DFT results

When the (011) surface of Rh2PtGe3 [Pnma] is calculated with r²SCAN, the work function is 4.5 eV. We ran r²SCAN on the (10$\bar{1}$2) face of YHgHf$_2$N$_2$ [P6$_3$/mmc, no. 194] and found that its work function is 3.4 eV. When the (0001) surface of Hf4Zr15N20 [P-3m1] is calculated with r²SCAN, the work function is 5.8 eV. We ran r²SCAN on the (1 0 0) face of Hf$_8$ON$_2$ [C2/m, no. 12] and found that its work function is 3.5 eV. We ran r²SCAN on the (11$\bar{2}$2) face of ScNi$_4$Si [P6$_3$/mmc, no. 194] (nonmagnetic calculation) and found that its work function is 4.5 eV. We ran r²SCAN on the (0001) surface of Sc5Ge3 [P63/mcm] and found that its work function is 2.6 eV. When the (1 3 0) face of Ti$_2$AsH [Cmcm, no. 63] is calculated with r²SCAN, the work function is 3.9 eV. We ran r²SCAN on the (10$\bar{1}$2) face of YZr$_2$N$_3$ [P$\bar{3}$m1, no. 164] and found that its work function is 1.8 eV. When the (123) surface of Ta6Mo5Pt [Immm] is calculated with r²SCAN, the work function is 4.6 eV. When the (130) surface of La4GeS2 [Cmcm] is calculated with r²SCAN, the work function is 2.8 eV. When the (10-14) surface of Ta4CN3 [P63/mmc] is calculated with GGA-PBEsol, the work function is 3.9 eV. When the (11-20) surface of PtMo2N3 [P-6m2] is calculated with r²SCAN, the work function is 4.2 eV. We ran GGA-PBEsol on the (1 0 3) face of SrNi$_2$Ge$_2$ [I4/mmm, no. 139] (nonmagnetic calculation) and found that its work function is 3.6 eV. We ran r2SCAN+rVV10 on the (20-1) surface of CsW2ReTe3 [P21/m] and found that its work function is 2.9 eV. When the (10-10) surface of Zr2Sn [P63/mmc] is calculated with r²SCAN, the work function is 3.6 eV. We ran r²SCAN on the (010) surface of Ba3Mg2Sn3 [Cmcm] (another cut) and found that its work function is 1.8 eV. When the (1 1 0) face of Ti$_4$CuAu$_3$ [P4mm, no. 99] is calculated with GGA-PBEsol, the work function is 4.5 eV. We ran r²SCAN on the (102) surface of SmAu2Si2 [I4/mmm] and found that its work function is 4.1 eV. We ran r²SCAN on the (0001) face of Ni$_2$PdPt$_6$ [P$\bar{3}$1m, no. 162] and found that its work function is 5.3 eV. When the (10$\bar{1}$7) face of ordered Ta$_{0.8}$Nb$_{0.2}$Re [R$\bar{3}$m, no. 166] is calculated with r²SCAN, the work function is 4.5 eV. When the (1 1 1) face of ScTiTaOs$_4$Al [P4/mmm, no. 123] is calculated with r²SCAN, the work function is 4.2 eV. We ran r²SCAN on the (0 1 0) face of Mo$_2$P [P2$_1$/m, no. 11] and found that its work function is 4.1 eV. When the (0001) face of ScHf$_2$Nb$_2$Hg$_2$B$_8$ [P$\bar{3}$m1, no. 164] is calculated with r²SCAN, the work function is 4.6 eV. We ran r²SCAN on the (112) surface of Fe3Al2Si4 [Cmcm] (no spin) and found that its work function is 4.5 eV. We ran r²SCAN on the (2 1 0) face of Ru$_2$AlGe [Fm$\bar{3}$m, no. 225] and found that its work function is 4.5 eV. When the (21$\bar{3}$0) face of Zr$_3$V$_2$Si$_3$C [P6$_3$/mcm, no. 193] is calculated with r²SCAN, the work function is 4.5 eV. When the (0 4 1) face of K$_2$Ba$_9$Sn$_3$O$_4$ [Cmmm, no. 65] is calculated with r2SCAN+rVV10, the work function is 2.3 eV. We ran r²SCAN on the (0 1 7) face of Y$_3$Ge$_8$ [Immm, no. 71] and found that its work function is 3.9 eV. When the (1 1 0) face of AlIr$_2$O$_6$ [P4$_2$/mnm, no. 136] is calculated with r²SCAN, the work function is 6.5 eV. When the (110) surface of Ni2B [Fm-3m] (no spin) is calculated with r²SCAN, the work function is 5.0 eV. When the (1 1 0) face of VNiPt [Imm2, no. 44] (nonmagnetic calculation) is calculated with r²SCAN, the work function is 5.1 eV. We ran r²SCAN on the (20-1) surface of LaNiGa [P21/c] (no spin) and found that its work function is 2.9 eV.